Calculated properties

[r²SCAN+rVV10] SiMe4 adsorbed on bare Rh(111), coverage 1.01 per nm², intact: shortest H-Rh bond length between adsorbate and surface = 1.97 Å, largest change in C-H bond length on adsorption = 0.034 Å, largest change in Si-C bond length on adsorption = 0.014 Å
[rev-vdW-DF2] CH3NCH2 on Cu(111): ΔZPE of adsorption = 0.05 eV, net QTAIM charge on the adsorbate = 0.05 e, ΔΦ (after minus before adsorption) at one adsorbate per 0.9 nm² = -1.23 eV, highest-frequency harmonic mode of the adsorbate = 3056 1/cm
[scalar-relativistic LDA] isolated neutral Ar–Fe atom pair, lowest electronic state found, head-on collision, by centre-of-mass energy (remark: not checked against measurements): minimum approach distance at an energy of 1 eV = 1.921 Å, minimum approach distance at an energy of 3 eV = 1.686 Å, minimum approach distance at an energy of 10 eV = 1.425 Å, minimum approach distance at an energy of 30 eV = 1.179 Å, minimum approach distance at an energy of 100 eV = 0.898 Å, minimum approach distance at an energy of 300 eV = 0.691 Å
[HSE06-D3(BJ)//r²SCAN+rVV10] bare monoclinic HfO2(-111), ligand transfer O* + BF3 → O-BF2* + F*, which hands F to a top Hf atom (originally bonded to 6 O), 1.31 nm² cell (remark: not checked against measurements; a higher saddle may lie on the way; the saddle covers only a later part of the step): activation barrier relative to the adsorbed state = 0.43 eV, saddle-point energy relative to the separated reactants = -2.00 eV
[r²SCAN] amorphous phase of In-Ga-Zn-O with 10:1:1 cation stoichiometry, In atom (with a share of the trapped electrons; neighbours O at 2.12, 2.18, 2.31 and 2.33 Å; nearest metal In at 3.03 Å; 3.92 Å from the defect) at interstitial H (charge -1; as a hydroxyl; nearest metals In at 2.6 Å, In at 2.6 Å, In at 2.8 Å, In at 2.9 Å and In at 3.0 Å) (remark: not checked against measurements; a learned potential made the glass; it may ionize in a larger cell; metals trap two of the electrons, and in HSE06 such forms are almost never as stable as charge +1; includes a lasting rearrangement of the glass; without the cell's charged background, about 0.2 eV higher per unit of positive charge; with the core hole its sign may differ): initial-state In 1s binding energy relative to the average for indium in the defect-free film = 0.42 eV, initial-state In 1s core-level shift (CLS) from the same atom's binding energy in the pristine structure = 0.45 eV
[LAK ΔSCF on r²SCAN geometries] amorphous phase of In-Ga-Zn-O with 2:3:1 cation stoichiometry, O atom (of those within 4 Å) whose 1s level changes most at an O vacancy holding one H (charge -1; with two electrons trapped on metals) (remark: not checked against measurements; a learned potential made the glass; most sites may ionize in a larger cell; some sites include a lasting rearrangement of the glass; most sites are probably less stable than at charge +1): 1σ scatter in ΔE_B(O 1s) over 6 sites = 0.53 eV
[optB88-vdW//r²SCAN+rVV10] OH-terminated amorphous Al2O3 (7.2 OH nm⁻²), reaction O-[C4H12NSi]* + MoO2Cl2 → O-MoOCl2(O[C4H12NSi])* at a full inhibitor layer of bis(dimethylamino)dimethylsilane (bound by SiMe2(NMe2)2 + H* → SiC4H12N* + C2H7N; 1.8 per nm²), less one molecule per cell,, 1.11 nm² cell (remark: not checked against measurements; one patch of a glass that a learned potential made; other bonds change too; the slab has a lower form): energy change of reaction from isolated reactants to adsorbed products = -1.09 eV
[B2GP-PLYP-D3(BJ)//ωB97X-D3(BJ)] dissociative electron attachment to gas-phase SiH3(NiPr2) yielding H⁻ and SiH2(NiPr2) (remark: not checked against measurements): reaction threshold energy from thermochemistry at 0 K = 3.17 eV
[PBE0-D3(BJ)//ωB97X-D3(BJ)] gas-phase ion-pair dissociation e⁻ + SeH(SH) → Se(SH)⁺ + H⁻ + e⁻ (remark: not checked against measurements; a ground state's spin is unsure): reaction threshold energy from thermochemistry at 0 K = 11.22 eV
[PBEsol on HSE06 geometries] β-phase Ga2O3(-201) with an amorphous Al2O3 overlayer, model's only O atom bonded to two Al and two Ga in the amorphous Al2O3 in a stack (remark: atoms' shifts narrowly missed their lab check; one small model of the interface; the glass has partly ordered; includes this model's interface dipole): initial-state O 1s binding-energy shift (relative to the mean line inside the β-Ga2O3) = -0.07 eV
[r²SCAN] amorphous InGaZnO4 of low density (5.53 g/cm³), Ga atom (bonded to 4 O; 3.63 Å from the defect) at an O vacancy (charge 0; the missing O was bonded to 1 In, 1 Ga and 2 Zn; nearest metals In at 1.9 Å, Zn at 2.0 Å, Zn at 2.2 Å, Ga at 2.3 Å and Zn at 3.6 Å) (remark: such values missed their lab check; a learned potential made the glass): ⁷¹Ga C_Q = -26.3 MHz, quadrupolar asymmetry = 0.43
[r²SCAN on r²SCAN+rVV10 geometries] Pca2_1 ZrO2 (001) slab in vacuum (6 cation layers), polar axis c, with 2 × (O replaced by 2 F) on each face per 27 Å² cell, faces named by its polarization as cut (remark: not checked against measurements): relative energy of the parent bulk polymorph, referenced to bulk monoclinic P21/c = 50.0 meV per cation
[PBEsol] rutile TiO2/GeO2 (001) superlattice, 7 and 1 cation planes in turn, stress-free, space group C2/m, the ideal rutile cell's axes a ≤ b, single domain at 0 K and fixed strain (remark: the same calculation in r2SCAN+rVV10 missed its lab check; undoped rutile TiO2 comes out much too soft): smallest eigenvalue of the static dielectric tensor = 115, middle eigenvalue of the static dielectric tensor = 220, static dielectric constant ε_s (largest principal component) = 238
[LDA] rutile cell of 12 TiO2 formula units with 2 Ti replaced with La and 1 O atom removed, lowest arrangement found, stress-free, space group P1, the ideal rutile cell's axes a ≤ b, single domain at 0 K and fixed strain (remark: the same calculation in r2SCAN+rVV10 missed its lab check; the rutile cell is probably only metastable; the rutile cell is partly reconstructed; the rutile cell can't hold a distortion that may lower it; the cell is polar, so this may be a frozen ferroelectric's response; undoped rutile TiO2 comes out much too soft): ε_r along b between E = −1 and +1 MV/cm = 58.8, b-axis induced polarization at E = 1 MV/cm (stiffer bias polarity) = 5.09 μC/cm2, dielectric energy density at 1 MV/cm applied in the less easily polarised sense of the b axis = 2.53 J/cm³, change in polarization on applying 1 MV/cm along the softer of the ±b directions = 5.14 μC/cm2, W_st (1 MV/cm, E ∥ b, softer sense) = 2.55 J/cm³
[rev-vdW-DF2] an adlayer of Me-amd on Si-terminated MnP-type RhSi(011) (axes b < a < c), 1.58 nm² cell, Me-amd: N,N'-dimethylacetamidinate: work function at a coverage of 4.4 per nm² = 3.63 eV, average net Bader charge on each adsorbate at 4.4 nm^-2 = -0.76 e
[B3LYP-D4/C-PCM with 12 explicit outer waters] aqueous [Ba(NH3)(OH)(H2O)5]⁺, capped octahedral, singlet: average Ba–N(NH₃) bond distance = 2.901 Å, mean bond length ⟨Ba–OH⟩ = 2.738 Å, mean barium–oxygen distance for inner-sphere water ligands = 2.853 Å, number of H-bonds donated by the solute to the outer waters = 9, number of hydrogen bonds accepted from outer-sphere water molecules = 6
[LAK on r²SCAN geometries] GaAs (F-43m) with Mg replacing 3.7% of the Ga atoms (8.1×10²⁰ cm⁻³), periodic array of neutral dopants, at the undoped r2SCAN lattice, no spin-orbit coupling (remark: the same calculation in HSE06 missed its lab check): calculated doping-induced band gap change between the host-like band edges = -0.012 eV
[PBEsol + Landauer transport] Σ33 (714)[11-2] symmetric tilt grain boundary in bcc W (remark: the same calculation in r2SCAN missed its lab check): ASR (area-specific resistance) = 1.24 fΩ m², mean reflection coefficient for electrons = 53.4 %, G/A (Landauer) = 0.4306 ×10¹⁵ S/m²
[ωB97M-V/SMD//B3LYP-D4 with no outer waters and a literature proton hydration energy] aqueous half-reaction [Fe(CN)4(H2O)2]⁻ + e⁻ ⇌ [Fe(CN)4(H2O)2]²⁻, ligand, in any protonation state: cyanide (remark: this method missed its lab check; the method's mean absolute error on like measurements is 0.49 V; a species may have a lower form): standard reduction potential E° versus the standard hydrogen electrode = 0.45 V
[HSE06 ΔSCF on r²SCAN geometries] HfZrO4 (HZO) (Pc), Mg_Hf-N_O complex, polar orthorhombic phase, Hf and Zr in alternate (001) planes, charge +3, on the O site with 2 Hf at 2.04 to 2.13 Å and 1 Zr at 2.17 Å, atom: O with 1 N at 1.27 Å, 1 Mg at 2.16 Å and 1 Zr at 2.43 Å, 1.3 Å from the defect (remark: such values missed their lab check): O 1s core-level shift relative to the same site in the perfect crystal = 4.75 eV, ΔE_B(O 1s) relative to the perfect-crystal O site average = 4.51 eV
[ωB97M-V/SMD//B3LYP-D4] fifth intermediate in the aqueous cleavage of the Si-N bond of Si(NH2)F2-NH2 (a cluster model of silicon nitride) by acid hydrolysis with H3O⁺, 3 further explicit waters, etchant at 1 mol/L, associative path; at this point: adduct: Wiberg bond index of the Si–N bond to the leaving group = 0.47, net atomic charge of the silicon centre from intrinsic atomic orbitals = 1.91 e, IAO charge on the leaving N = -0.76 e
[RPBE-D3//r²SCAN+rVV10] N2O on OH/H-terminated Si(100)-(2×1), one of each per dimer, with the OH groups all on one side of the dimer row, coverage 0.85 per nm², intact (remark: not checked against measurements; at best metastable, as a reacted form is lower in r2SCAN+rVV10): ΔE_ads (negative means binding) = -0.21 eV
[B2GP-PLYP-D3(BJ)//ωB97X-D3(BJ)] dissociative electron attachment to gas-phase ReO2F3 yielding F⁻ and ReO2F2 (remark: not checked against measurements): reaction threshold energy from thermochemistry at 0 K = 0.90 eV
[RPBE//rev-vdW-DF2] reaction Ni(CO)* → Ni* + CO* on Ni/Si-terminated NiSi(111) precovered with 13.0 Si per nm², 1.16 nm² cell (remark: only an estimate, as no saddle converged): activation energy from the adsorbed reactant = 1.61 eV, activation barrier for the back reaction starting from separately adsorbed products = 0.46 eV, E_TS(covered) − E_TS(clean), both relative to the gas phase = 0.89 eV
[HSE06 + Boltzmann transport with a constant mean free path] LuRuB2 (Pnma), r2SCAN structure, axes b < a < c (remark: not checked against measurements): transverse orbital magnetoresistance ratio averaged over three axes for field times mean free path of 100 T nm = 1.8 %, transverse orbital magnetoresistance ratio averaged over three axes for field times mean free path of 1000 T nm = 60 %, orbital magnetoresistance with field parallel to current (average of three axes, B times mean free path = 100 T nm) = 0.80 %, orbital magnetoresistance with field parallel to current (average of three axes, B times mean free path = 1000 T nm) = 16 %
[r²SCAN+rVV10] bare, unpassivated (001) surface of the C54 polymorph of TiSi2, N atom (in N2; bonded to N) of reacted N2O (split into N2 (on Ti) and O (on Si and Ti)), coverage 0.64 per nm² (remark: the thin slab distorts; the surface is metastable, as it has a lower form; other products may be lower): N–N bond length = 1.11 Å, height above the topmost non-hydrogen atom of the adsorbate-free surface = 3.2 Å
[r²SCAN with semicore states] amorphous phase of In-Ga-Zn-O with 1:3:6 cation stoichiometry, O atom (bonded to 1 In, 1 Ga and 2 Zn at 1.84 to 2.19 Å), defect-free, quenched sample 1 (remark: such values missed their lab check; a learned potential made the glass; the sign means little, as η is near 1): ¹⁷O quadrupole coupling constant (C_Q) = -3.77 MHz
[rev-vdW-DF2] the reaction NbCl5* + SiI3* → NbCl4* + SiClI3* on Si-terminated NbSi2(10-12) (remark: this method missed its lab check; a lower path, on which other bonds change too, may exist; further bonds break past the saddle): activation energy relative to the separately adsorbed reactants = 1.08 eV
[LDA] vacancy-compensated Pb-doped Pca2₁ HfO2, Pb on 6.25% of cation sites and vacancies on 3.12% of O sites, stress-free, one quasi-random Hf30Pb2O62 cell, uniform polarization reversal with the polar and spacer layers swapping roles (remark: the same calculation in r2SCAN+rVV10 missed its lab check; real films switch at far lower fields): forward intrinsic coercive field (maximum-slope estimate from the switching path) = 13.0 MV/cm, E_c (intrinsic, max. path slope, backward) = 4.4 MV/cm
[B3LYP-D4/C-PCM] first TS on the Si–O cleavage pathway for water attack on the SiO2 model cluster SiF3-OSi(OH)3 in aqueous solution, 3 further explicit waters, in pure water, associative path; at this point: Si-O forms: r(Si–O_leaving) = 1.593 Å, imag. freq. (abs. value) = 162 1/cm, r(Si–O, forming) = 2.227 Å, ∠(forming bond, bond to LG) = 84 degrees
[PBE0-D3(BJ)//ωB97X-D3(BJ)] the gas-phase dissociation CuCl(py) → CuCl + pyridine, py: pyridine (remark: not checked against measurements): bond strength (BDE, 0 K) = 1.93 eV
[harmonic transition-state theory on rev-vdW-DF2] Ru(C2H5)F4 + H → RuF4 + C2H6 reaction with all species adsorbed on Ru(0001) (remark: this method missed its lab check on barriers; only an estimate, as no saddle converged): log10 of the site-normalized forward rate constant in s⁻¹ at unit coverages, 200 °C = 2.0, log10 of the site-normalized forward rate constant in s⁻¹ at unit coverages, 300 °C = 4.1, log10 of the site-normalized forward rate constant in s⁻¹ at unit coverages, 400 °C = 5.5, common logarithm of the rate constant of the back reaction in s⁻¹ per site, at 300 °C and unit coverages = 5.0